Calculated properties

1. TiHfCAs in P63mc: PBEsol second-order elastic constant C$_{33}$ 300.5 GPa, second-order elastic constant C$_{44}$ 155.5 GPa, ν$_H$ 0.303, polycrystalline P-wave velocity 5.591 km/s, isotropic aggregate V$_S$ 2.972 km/s, θ$_D$ from the mean sound velocity 408.4 K
2. Ti2S3Te in P3m1: rVV10 second-order elastic constant C$_{33}$ 47.25 GPa, second-order elastic constant C$_{44}$ 11.14 GPa, ν$_H$ 0.256
3. VPd7 in I4/mmm: PBEsol second-order elastic constant C$_{33}$ 278.7 GPa, second-order elastic constant C$_{44}$ 108.7 GPa, ν$_H$ 0.332, polycrystalline P-wave velocity 5.242 km/s, isotropic aggregate V$_S$ 2.628 km/s, θ$_D$ from the mean sound velocity 361.7 K
4. SbAlSe$_3$ in No. 160: LDA second-order elastic constant C$_{33}$ 48.33 GPa, second-order elastic constant C$_{44}$ 16.35 GPa, ν$_H$ 0.279